Computed values

With AM05, we obtain for CaAlSiN3 in Cc a volume of 11.7 Å³/atom.